{"formula": "zero-bias MIM junction of FE Hf0.5Zr0.5O2(111) (Pca2_1) with Ru(0001) on both sides", "case": "6 cation planes thick, ordered alloy, hcp Ru strained to fit the film, abrupt single-domain model, polarization counted from cubic fluorite, with Nb in place of the metal of the electrode's first plane at its top interface, polarized away from the top interface, at the interface that the polarization points away from", "xc": "r²SCAN+rVV10", "remark": "not checked against measurements", "distance from the film's outermost cations to the electrode's first plane [Å]": 2.87, "buckling of the electrode's first plane [Å]": 0.43, "Bader charge of the nearer half of the electrode [e/nm²]": 3.92, "mean Bader charge of the film's outermost O [e]": -1.37, "greatest height of the film's O beyond its outermost cations [Å]": 1.30}
{"formula": "cubic BN (F-43m) with Se/(Se+N) = 1.56% (1.3×10²¹ cm⁻³)", "case": "neutral dopants in a periodic supercell, undoped r2SCAN lattice parameters, without SOC", "xc": "TASK on r²SCAN geometries", "remark": "not checked against measurements", "shift of the valence band edge on doping (aligned at the host's cores) [eV]": 0.093, "spectral weight kept by the valence band edge [%]": 92, "share of the valence band edge on Se [%]": 6.1, "shift of the conduction band edge on doping (aligned at the host's cores) [eV]": -0.149, "spectral weight kept by the conduction band edge [%]": 99, "share of the conduction band edge on Se [%]": 3.6}
{"formula": "interstitial H in amorphous In-Ga-Zn oxide (In:Ga:Zn = 3:2:1)", "case": "174-atom sample no. 8, Fermi level at the conduction band minimum, against ½H2", "xc": "HISS", "remark": "a learned potential made the glass; not checked against measurements; includes a lasting rearrangement of the glass", "formation energy at the most stable site (charge -1, as a hydroxyl beside two trapped electrons) [eV]": -0.35}
{"formula": "bare Ta(110)", "case": "reaction TaCl5 → TaCl4* + Cl* (dissociative adsorption), 1.23 nm² cell", "xc": "RPBE//r²SCAN+rVV10", "remark": "not checked against measurements; other bonds change too", "reaction energy (from the separated reactants to the product) [eV]": -3.28}
{"formula": "bare Cu(100) slab", "case": "C atom (bonded to H, 2 C and Ru; one of 4 alike) of intact adsorbed Ru(EtCp)2, coverage = 0.99/nm2", "xc": "r²SCAN on r²SCAN+rVV10 geometries", "remark": "partly dissociated, with a bond stretched by over 18%", "Bader charge of C (ground state) [e]": -0.03}
{"formula": "bare Mo(110) slab", "case": "surface Mo atom (bonded to 10 Mo, and to Cl of the adsorbate; level with the adsorbate-free surface's top heavy atom; one of 7 alike) beside reacted NbCl5 (split into Cl2Nb (on Mo) and 3 × Cl (on Mo)), coverage = 0.89/nm2", "xc": "r²SCAN on r²SCAN+rVV10 geometries", "remark": "other products may be lower", "Bader charge of Mo (ground state) [e]": 0.14, "Bader charge of Mo (with the core hole, counting its charge) [e]": -0.29, "range of the initial-state Mo 3d5/2 shifts over the like atoms (highest less lowest) [eV]": 0.12}
{"formula": "ferroelectric orthorhombic HfO2", "case": "C_O center, oxygen site having 4 hafnium neighbours, mean distance 2.18 Å, excess of spin-up over spin-down worth 0 μB at charge +6 and 1 μB at charge +5, charge +5 relaxed to a metastable form", "xc": "r2SCAN", "remark": "it has rearranged away from the named sites; one charge is never the lowest (negative U); an unsure charge correction; a lower structure may be missing; such energies were too low in their lab check", "vertical photoionization energy (electron release from charge +5) [eV]": 2.75, "vertical emission energy if radiative (hole capture at charge +5) [eV]": 2.19}
{"formula": "reaction AlH3(N(CH3)3)* → AlH3* + N(CH3)3* on Ir(111) precovered with 2.5 Me-amd per nm²", "case": "1.61 nm² cell, Me-amd: N,N'-dimethylacetamidinate", "xc": "optB88-vdW//rev-vdW-DF2", "remark": "the same calculation in rev-vdW-DF2 missed its lab check on clean surfaces' barriers; the barrier may be too high, as the path starts above the reactants' lowest state", "energy of the transition state relative to the gas-phase reactant [eV]": -1.82}
{"formula": "HBr/GeO2(110) (rutile, 8.4 molecules nm⁻² adsorbed on the clean surface)", "case": "1.07 nm² surface cell", "xc": "r²SCAN+rVV10", "remark": "a rebuilt layer, which a real surface needn't reach; sensitive to the slab's thickness", "mean Bader charge (added H bonded to 1 O) [e]": 0.63, "mean H-O bond length (added H bonded to 1 O) [Å]": 0.980}
{"formula": "gaseous Zn(O2CH)2", "case": "name: bis(formato)zinc", "xc": "G0W0@ωB97X-D3(BJ)//ωB97X-D3(BJ)", "binding energy of occupied level 1 (counted from the highest, with levels of like energy grouped) [eV]": 11.7}
{"formula": "a shorted capacitor of wurtzite Al0.67Sc0.33N (0001) between Pt(111) electrodes", "case": "8 cation planes thick, ordered alloy with zigzag chains of the rarer cation, fcc Pt strained to fit the film, single domain, with 1/3 F added for each outermost cation at its top interface, polarized toward the top interface", "xc": "PBEsol on r²SCAN+rVV10 geometries", "remark": "the same calculation in HSE06 missed its lab check", "electron barrier (interface that the polarization points away from) [eV]": 1.43, "electron barrier (interface that the polarization points toward) [eV]": 0.71, "hole barrier (interface that the polarization points away from) [eV]": 1.16, "hole barrier (interface that the polarization points toward) [eV]": 1.88}
{"formula": "solid Os(C7H7O)(C5H5) (C7H7O has SMILES CC([O-])=C1C=CC=C1)", "case": "molecular crystal, space group P21/c, 4 formula units per primitive cell, hypothetical packing copied from the Ru analogue", "xc": "rev-vdW-DF2", "remark": "this method missed its lab check on differences between like compounds; probably too high, as the crystal has no thermal expansion or disorder", "sublimation entropy at 298 K and 1 bar [J/(mol K)]": 221}
{"formula": "H-covered GaN(0001)", "case": "band of the Ga-H stretch of GaH bonded to three N (2 modes per cell) at the reacting site before the step H* + H* → H2(g) (at two neighbouring top atoms (Ga-H and Ga-H); with H on three top atoms in four), cell area 1.0 nm²", "xc": "PBEsol", "harmonic wavenumber (intensity-weighted mean) [cm-1]": 1945}
{"formula": "reaction Al(C2H5)3* → Al(C2H5)2* + C2H5* on Al-terminated γ-TiAl(110) precovered with 3.7 N(CH3)2 per nm²", "case": "surface cell area 1.37 nm²", "xc": "optB88-vdW//rev-vdW-DF2", "remark": "the same calculation in rev-vdW-DF2 missed its lab check on clean surfaces' barriers; it may split as it lands; the barrier may be far too high, as the path may not begin at the reactant's lowest pose; the layer rearranges into a higher form than its reference, and a lower one may exist; getting through the layer probably has a higher barrier", "activation barrier from the adsorbed reactant [eV]": 0.79}
{"formula": "CHCOH/Rh(100)", "xc": "r²SCAN+rVV10//rev-vdW-DF2", "remark": "the same calculation in rev-vdW-DF2 missed its lab check", "adsorption energy (negative if bound) [eV]": -4.36, "formation energy (against CH4(g), H2O(g) and H2(g)) [eV]": 1.63}
{"formula": "substrate-free ZrO2 film with a thickness of 8 cation layers, cut parallel to the (101) plane of the polar Pca21 crystal", "case": "polar axis [001], (1×2) surface cell of 74 Å² with 3 × (F⁻ adsorbed on the P+ surface, F substituted for O on the P− surface)", "xc": "r²SCAN+rVV10", "remark": "the same calculation in HSE06 missed its lab check; the k-mesh can miss a band edge", "ionisation energy (from the bulk band edge, polarization's negative face) [eV]": 7.33}
{"formula": "third transition state in the aqueous cleavage of the Si-Si bond of SiH(SiH3)(OH)-SiH3 (a cluster model of silicon) by water (helped by NH3)", "case": "3 further explicit waters, etchant at 1 mol/L, associative path; at this point: H transfer", "xc": "ωB97M-V/SMD//B3LYP-D4", "intrinsic atomic orbital charge on the central Si [e]": 1.19, "intrinsic atomic orbital charge on the leaving Si [e]": -0.04}
{"formula": "diamond cubic Si", "case": "(Ga_Si–Cr_i) defect complex, charge 0, spin 5/2, about C3v symmetry, nucleus: Si with 4 Si at 2.35 to 2.42 Å and 1 Cr at 2.76 Å, 2.76 Å from the atom with the most spin, mean of 3 alike", "xc": "HSE06", "remark": "the isotropic part lacks core polarization", "isotropic ²⁹Si hyperfine coupling a [MHz]": 1.68, "axial ²⁹Si hyperfine coupling b (A∥ = a + 2b) [MHz]": -1.35}
{"formula": "reaction Sc(N(CH3)2)3* → Sc(N(CH3)2)2* + N(CH3)2* on Al/Sc-terminated Al3Sc(111) precovered with 15.3 Al per nm²", "case": "surface cell area 2.03 nm²", "xc": "RPBE//rev-vdW-DF2", "remark": "the surface itself rearranges; an adsorbed state may be short-lived; only an estimate, as no saddle converged", "activation barrier from the adsorbed reactant [eV]": 0.96}
{"formula": "HCO adsorbed on Ru(0001) already carrying 2.9 PF3 adsorbates per square nanometre", "case": "surface cell area 1.02 nm²", "xc": "RPBE//rev-vdW-DF2", "remark": "the same calculation in rev-vdW-DF2 missed its lab check on clean surfaces", "formation energy (against CH4(g), H2O(g) and H2(g)) [eV]": 1.97}
{"formula": "amorphous SiO2 with 4.1 OH per nm²", "case": "etch step (*O)SiF3 + HCl(g) + NH3(g) → *OH + NH3(g) + SiClF3(g) (HCl breaking the last Si-O back bond, with NH3 as the proton's relay; once the site has reacted with 2 HF), at the Si that starts bonded to F at 1.56, F at 1.57, F at 1.57 and O at 1.60 Å, whose 1.60 Å bond breaks, 1.45 nm² cell", "xc": "HSE06-D3(BJ)//r²SCAN+rVV10 with a CCSD(T) cluster correction", "remark": "r2SCAN+rVV10 missed its lab check on barriers; a barrierless path may exist; a higher saddle may lie on the way; one patch of a glass that a learned potential made; one site of one small amorphous model; the saddle covers only a later part of the step; the surface is metastable, as it has a lower form", "transition-state energy (relative to the separated reactants) [eV]": -0.20}
{"formula": "the reaction Ti(N(CH3)2)3(Cp)* + H* → Ti(N(CH3)2)3* + CpH* on Si/Ti-terminated C54-TiSi2(131) (axes a < b < c)", "xc": "r²SCAN+rVV10//rev-vdW-DF2", "remark": "the same calculation in rev-vdW-DF2 missed its lab check; an adsorbate's ring lies on the surface, and has nearly left its metal; only an estimate, as no saddle converged", "activation barrier from the separately adsorbed reactants [eV]": 0.35}
{"formula": "gaseous In(acac)", "case": "name: (acetylacetonato)indium", "xc": "binary-encounter-Bethe (BEB) theory on Hartree-Fock orbitals with an ωB97M-V threshold", "remark": "not checked against measurements", "electron-impact ionization rate coefficient (Maxwellian electrons, kT = 2 eV) [m³/s]": 7.7e-16}
{"formula": "gaseous Al(SiCl3)Cl2", "case": "name: dichloro(trichlorosilyl)aluminium", "xc": "binary-encounter-Bethe (BEB) theory on G0W0 levels//ωB97X-D3(BJ)", "remark": "not checked against measurements", "electron-impact ionization rate coefficient (Maxwellian electrons, kT = 2 eV) [m³/s]": 3.5e-16, "electron-impact ionization rate coefficient (Maxwellian electrons, kT = 3 eV) [m³/s]": 3.7e-15, "electron-impact ionization rate coefficient (Maxwellian electrons, kT = 5 eV) [m³/s]": 2.8e-14, "electron-impact ionization rate coefficient (Maxwellian electrons, kT = 10 eV) [m³/s]": 1.5e-13}
{"formula": "a-InGaO (In:Ga = 1:5)", "case": "O atom (bonded to 1 In and 2 Ga; 2.79 Å from the defect) at an O vacancy (charge +2; the missing O was bonded to 1 In and 2 Ga; nearest metals Ga at 1.9 Å, In at 2.2 Å, Ga at 2.3 Å, Ga at 3.2 Å and Ga at 3.3 Å)", "xc": "r2SCAN", "remark": "not checked against measurements; a learned potential made the glass; without the cell's charged background, about 0.2 eV higher per unit of positive charge; with the core hole its sign may differ", "initial-state O 1s binding-energy shift (relative to its element's mean in the defect-free film) [eV]": 0.04, "initial-state O 1s binding-energy shift (relative to the same atom without the defect) [eV]": -0.24}
{"formula": "aqueous cleavage of the Si-Si bond of SiH(OH)-SiH2 in the ring SiH(OH)(SiH2)5 (a cluster model of amorphous silicon) by F⁻", "case": "3 extra explicit H2O, [etchant] = 1 M, associative pathway", "xc": "B3LYP-D4/C-PCM", "remark": "this method missed its lab check; rough, as its top isn't a saddle", "Gibbs energy rise at 25 °C (between the two points that set ωB97M-V's barrier) [kJ/mol]": 72.8}
{"formula": "amorphous In2O3", "case": "In atom (bonded to 6 O at 2.12 to 2.37 Å), defect-free, quenched sample 6", "xc": "HSE06 on r²SCAN geometries", "remark": "such values missed their lab check, which had only other elements; a learned potential made the glass; the sign means little, as η is near 1", "quadrupole coupling C_Q of ¹¹⁵In [MHz]": -116}
{"formula": "a Si dangling bond (backed by three Si) near the interface of SiO2 on Si(001) (model 3)", "case": "0.8 Å into the Si from interface 2, total charge 0, reaction: Si• + HF → Si-F + H", "xc": "HISS", "remark": "one path at one site in one model; the released atom ends up bonded, not free; not checked against measurements", "energy of the initial state relative to the neutral dangling bond alone and HF in the gas [eV]": 0.00, "energy of the transition state relative to the neutral dangling bond alone and HF in the gas [eV]": 1.27}
{"formula": "polar Pca2₁ phase of HfO2 with 6.25 cat.% Ag and compensating vacancies on 4.69% of O sites", "case": "stress-free, single Hf30Ag2O61 special quasirandom structure, lowest-barrier path found without constraints for polarization reversal in 32 formula units", "xc": "PBEsol", "remark": "not checked against measurements", "switching barrier [meV per formula unit]": 17.8}
{"formula": "t-Hf0.5Zr0.5O2:Y (P42/nmc) with 12.5% Y on the cation sublattice and 3.12% charge-compensating V_O on the O sublattice", "case": "on a (111) polar-phase template at +2% epitaxial strain, in its own energetically favored orientation, one Hf14Zr14Y4O62 quasirandom configuration", "xc": "HSE06 on r²SCAN+rVV10 geometries", "remark": "the same calculation in r2SCAN+rVV10 missed its lab check; the polar phase is strongly distorted; the tetragonal cell is distorted, and is tetragonal only on average", "energy relative to the polar Pca21 film [meV per formula unit]": -20.6}
{"formula": "α-Al2O3", "sg": "R-3c, #167", "case": "Sc_Al center, total magnetic moment 0 μB for q = 0 and 1 μB for q = -1", "xc": "DD-r²SCAN + one-dimensional multiphonon theory with HSE06 coupling", "remark": "such values missed their lab check badly, and real capture can be far faster", "direct multiphonon capture cross-section at 300 K (electron capture at charge 0) [cm²]": 1.8e-14}
{"formula": "dissociation of adsorbed cyclo[C(CH3)(SiH)CHCHCHCH] into adsorbed MeCp and adsorbed SiH on Si-terminated ZrSi2(021), with axes c < a < b", "xc": "rev-vdW-DF2", "C-Si distance in the transition state (breaking bond) [Å]": 2.30, "magnitude of the transition state's imaginary frequency (rigid slab) [cm-1]": 129, "net Bader charge on the adsorbate in the transition state [e]": -0.51, "zero-point correction to the forward barrier [eV]": -0.04}